- In2BSb3 (P-3m1), +1% biaxial strain in the (11-20) plane: r2SCAN V/N 24.6 Å3/atom
- LiPdIn2 (Fm-3m): PBEsol V/N 17.3 Å3/atom
- TaMoIrAg (Pmm2): PET-OMat-S (machine-learned potential) V/N 16.1 Å3/atom
- SiGe5N8 (Pm): LDA V/N 12.0 Å3/atom
- BaSrHfZrO6 (Pmmm): PBEsol V/N 14.2 Å3/atom
- NaAg2PS4 (I-42m), uniaxial strain ∥ [001]: -3.6%: MACE-MPA-0 (machine-learned potential) V/N 22.7 Å3/atom
- Pd2GeSi (Pmn21): PBE V/N 16.0 Å3/atom
- YInAlN3 (I4mm), pressurized to 5 GPa: LDA V/N 11.5 Å3/atom